r²SCAN predicts that Co2HKO4 (P-3m1, #164) has a formation energy of -1.32 eV/atom.